## a-HfO2-Al2O3-TiO2 (molar ratio 79.8:12.4:7.9)
r2SCAN+rVV10 results
remark: a learned potential made the glass; this method failed its lab check; its conductivities tend to be low
100 K thermal conductivity by the Allen-Feldman (AF) method: 0.391 W/(m K)
150 K thermal conductivity by the Allen-Feldman (AF) method: 0.554 W/(m K)
200 K thermal conductivity by the Allen-Feldman (AF) method: 0.683 W/(m K)
250 K thermal conductivity by the Allen-Feldman (AF) method: 0.780 W/(m K)
400 K thermal conductivity by the Allen-Feldman (AF) method: 0.943 W/(m K)
500 K thermal conductivity by the Allen-Feldman (AF) method: 0.996 W/(m K)

## a-Se54S31Ge8P7
r2SCAN+rVV10 results
remark: a learned potential made the glass; this method failed its lab check; its conductivities tend to be low
600 K thermal conductivity by the Allen-Feldman (AF) method: 0.128 W/(m K)

## amorphous Al52Si27Mg13Ti8 oxide
hybrid DFT (HSE06) results
remark: a learned potential made the glass
calculated energy gap including band tails: 4.601 eV

## a-Se34.2S26.8Sb23Si9Ge7
r2SCAN+D3 results
remark: a learned potential made the glass
ΔE_form: -0.294 eV per atom

## W50Nb32Ni18 metallic glass
DFT (r2SCAN) results
remark: a learned potential made the glass; some cells are partly ordered; this method failed its lab check
thermal conductivity at room temperature: 6.25 W/(m K)
κe at room temperature: 5.66 W/(m K)
lattice thermal conductivity κL at room temperature: 0.60 W/(m K)

## a-Al2O3-HfO2-ZrO2 (molar ratio 24.2:46:29.8)
r2SCAN+rVV10 results
remark: a learned potential made the glass; this method failed its lab check; its conductivities tend to be low
100 K thermal conductivity by the Allen-Feldman (AF) method: 0.401 W/(m K)
150 K thermal conductivity by the Allen-Feldman (AF) method: 0.588 W/(m K)
200 K thermal conductivity by the Allen-Feldman (AF) method: 0.734 W/(m K)
250 K thermal conductivity by the Allen-Feldman (AF) method: 0.843 W/(m K)
400 K thermal conductivity by the Allen-Feldman (AF) method: 1.02 W/(m K)
500 K thermal conductivity by the Allen-Feldman (AF) method: 1.08 W/(m K)

## a-ZrO2-La2O3 (molar ratio 76.5:23.5)
r2SCAN+rVV10 results
remark: a learned potential made the glass
average Born effective charge of La: 4.23 e
average Born effective charge of O: -2.58 e
average Born effective charge of Zr: 4.95 e

## a-Fe56B16Si16P12
DFT (r2SCAN) results
remark: a learned potential made the glass
phonon heat capacity Cv(500 K) in the harmonic approximation: 0.565 J/(g K)
phonon heat capacity Cv(600 K) in the harmonic approximation: 0.577 J/(g K)